DFT results

When Ir3Mg (Cmmm) is calculated with HSE06, the formation energy is -0.24 eV per atom.
When SnPb3Ge8 (Cm) is calculated with r²SCAN, the formation energy is 0.15 eV per atom.
We ran optB88-vdW on Pb4S2SeTe (Cm) (remark: doubtful: it relaxed to a cell whose proportions differ from the given one's by over 8%) and found that its formation energy is -0.50 eV per atom.
We ran WC on LaNi4Sn (Cmmm) (remark: doubtful: it includes the strain energy of another functional's geometry) and found that its formation energy is -0.37 eV per atom.
We ran SevenNet-0 (machine-learned potential) on Zr4GaN2S (P-6m2) and found that its formation energy is -1.38 eV per atom.
When Ca2NF (calcium nitride fluoride) (I41/amd) is calculated with LDA, the formation energy is -2.34 eV per atom.
We ran r2SCAN+SOC on Pb2ZnSSe2 (Imm2) (remark: doubtful: it includes the strain energy of another functional's geometry) and found that its formation energy is -0.51 eV per atom.
We ran PET-OMat-S (machine-learned potential) on NiGa2S4 (C2/m) (remark: doubtful: it includes the strain energy of another functional's geometry) and found that its formation energy is -0.54 eV per atom.